First-principles data

| crystal | functional | Weiss constant θ [K] |
|---|---|---|
| KSbO3-type Bi3O11Ru3 | r2SCAN | -303 |